Calculated properties

ωB97X-D3(BJ) gives gaseous C2F5COF⁻ (doublet, anion of: pentafluoropropionyl fluoride) a shortest C-F bond length of 1.337 Å, a longest C-F bond length of 1.454 Å, a shortest C-C bond length of 1.519 Å, a longest C-C bond length of 1.553 Å and a C-O bond length of 1.244 Å.